a free-standing slab model of the (101) surface of polar orthorhombic Pmn2_1 HfO$_2$ containing 6 cation layers ((hkl) referred to 3.4 × 5.1 × 3.8 Å, 2 H$_2$O adsorbed on either face per 26 Å² cell, faces denoted by the polarization sense as cut) was studied in HSE06 on r2SCAN+rVV10 geometries (remark: not checked against measurements), where its bulk energy of the parent phase with respect to monoclinic P21/c bulk equals 135.6 meV per cation.